Computed values

r2SCAN+rVV10 gives the band of the C-H stretch of CH bonded to two C and Hf (10 modes per cell) at the reacting site after the step O-H* + HfCp2Me2 → O-Hf(C5H5)2Me* + CH4 on Q³ α-cristobalite SiO2(101) surface (4.9 SiOH nm⁻²) (slab model with a cell area of 1.6 nm²) (remark: such values missed their lab check in r2SCAN+rVV10; the product may have lower forms) a harmonic wavenumber (intensity-weighted mean) of 3231 cm-1, an anharmonic wavenumber (Morse estimate) of 3107 cm-1 and a harmonic wavenumber with D in place of H of 2400 cm-1.